Simulation summary

fluorine-functionalized amorphous HfO2 at a coverage of 6.7 F/nm², tricarbonyl(trimethylenemethane)ruthenium adsorbed, 1.19 nm² cell / optB88-vdW//r2SCAN+rVV10 (remark: not checked against measurements; one patch of a glass that a learned potential made; the slab has a lower form) / molecular ΔE_ads (negative for binding): -1.08 eV
clean tungsten (110) surface, HfCl4 adsorbed on a full inhibitor layer of butanethiol (bound by BuSH → C4H9S* + ½ H2; 6.1 per nm²), 1.48 nm² cell / rev-vdW-DF2//r2SCAN+rVV10 (remark: not checked against measurements) / molecular ΔE_ads (negative for binding): -0.28 eV
bare TiN(100), Mo(CO)6 adsorbed on a full inhibitor layer of 3-hexyne (bound by hexyne → C6H9* + ½ H2; 2.8 per nm²), 1.78 nm² cell / optB88-vdW//r2SCAN+rVV10 (remark: not checked against measurements; its electronic state is in doubt) / molecular ΔE_ads (negative for binding): -0.63 eV
bare Cu(111), H2O adsorbed on a full inhibitor layer of 1-hexyne (bound by BuCCH → C6H9* + ½ H2; 6.1 per nm²), 1.48 nm² cell / r2SCAN+rVV10 (remark: this method missed its lab check on layers' densities and losses; includes a rearrangement of the surface) / molecular ΔE_ads (negative for binding): -0.17 eV
low-cristobalite SiO2(101) carrying 4.9 Si-H moieties per nm², (1-ethyl-1,4-cyclohexadiene)(ethylbenzene)ruthenium adsorbed, 1.63 nm² cell / optB88-vdW//r2SCAN+rVV10 (remark: not checked against measurements) / molecular ΔE_ads (negative for binding): -0.91 eV
β-Si3N4(0001) with 6.0 OH and 6.0 NH per nm², bis(ethylbenzene)molybdenum adsorbed, 1.50 nm² cell / HSE06-D3(BJ)//r2SCAN+rVV10 (remark: not checked against measurements; the slab has a lower form) / molecular ΔE_ads (negative for binding): -0.99 eV
bare Ru(10-10), MoCl5 adsorbed on a full inhibitor layer of aniline (bound by aniline → C6H6N* + ½ H2; 3.3 per nm²), 0.92 nm² cell / r2SCAN+rVV10 (remark: not checked against measurements; r2SCAN+rVV10's magnetism here may be an artefact; the adsorbed precursor is ionized, so this holds only at about one per cell) / molecular ΔE_ads (negative for binding): -2.10 eV
bare cubic TaN(100), distorted, pentakis(dimethylamido)tantalum adsorbed on a full inhibitor layer of acetic acid (bound by AcOH → C2H3O2* + ½ H2; 5.2 per nm²), less one molecule per cell,, 1.54 nm² cell / rev-vdW-DF2//r2SCAN+rVV10 (remark: not checked against measurements; its electronic state is in doubt; the ideal slab's distortion is peculiar to this cell) / molecular ΔE_ads (negative for binding): -0.92 eV
a-MoO3:OH (4.1 nm⁻², Mo native-oxide model) after MoO2Br2 chemisorption, O-H* + MoO2Br2 → O-MoO2Br* + HBr, H2 adsorbed, 1.46 nm² cell / optB88-vdW//r2SCAN+rVV10 (remark: not checked against measurements; one patch of a glass that a learned potential made; the precursor's own reaction is doubtful) / molecular ΔE_ads (negative for binding): -0.10 eV
amorphous WO3 with 4.1 OH per nm² (a model of tungsten's native oxide), carrying the product of MoO2(acac)2 → MoO2(acac)* + acac*, H2 adsorbed, 1.46 nm² cell / optB88-vdW//r2SCAN+rVV10 (remark: not checked against measurements; one patch of a glass that a learned potential made; the precursor's own reaction is doubtful) / molecular ΔE_ads (negative for binding): -0.11 eV
bare (110) face of NiAl, MoO2Cl2 adsorbed on a full inhibitor layer of butanethiol (bound by BuSH → C4H9S* + ½ H2; 6.5 per nm²), 0.92 nm² cell / rev-vdW-DF2//r2SCAN+rVV10 (remark: not checked against measurements) / molecular ΔE_ads (negative for binding): -0.55 eV